trigonal CrInCaF<sub>6</sub> (P312, no. 149) by DFT-LDA (remark: doubtful: it includes the strain energy of another functional's geometry) -> energy of formation -3.02 eV per atom
tetragonal ZnCdO<sub>2</sub> (P-4m2, no. 115) by RPA@r2SCAN -> energy of formation -1.42 eV per atom
rhombohedral YCsTe<sub>2</sub> (R3m, no. 160) by r²SCAN -> energy of formation -1.67 eV per atom
rhombohedral RaNa<sub>4</sub>P<sub>2</sub> (R-3m, no. 166) by GGA-PBEsol -> energy of formation -0.48 eV per atom